Formula & Case & Functional & Remark & ΔE‡ (forward) [eV] & Activation energy of the reverse reaction [eV] & Energy difference between final and initial states, E_f − Ei [eV] \\
\hline
O vacancy near the interface of SiO2-on-Si(001) (structure model 3) & 2.0 Å into the amorphous SiO2 from interface 1, total charge 0, reaction: Si-Si + H2O → Si-OH + H-Si & HISS & one path at one site in one model; not checked against measurements & 1.05 & 2.47 & -1.42 \\